Computed values

A neutral Se vacancy (next to 4 Cd) in Cd3ZnS2Se2 (space group P3m1) (32-atom cell) was studied in HSE06@PBE, where its theoretical widest gap near the Fermi level equals 1.738 eV and its theoretical gap between filled and empty levels equals 1.738 eV. Within HSE06@PBE, Sb substituting for Cd in defect chalcopyrite CdGa2S4 (space group I-4) (1 in 5) is found to have a theoretical widest gap near the Fermi level of 1.244 eV, a theoretical gap between filled and empty levels of 0.924 eV, a net spin moment of the cell of 1 μB and a largest spin moment on one atom of 0.227 μB. Experiment gives undoped CdGa2S4 (defect chalcopyrite, I-4) a band gap of 3.44 eV (298 K).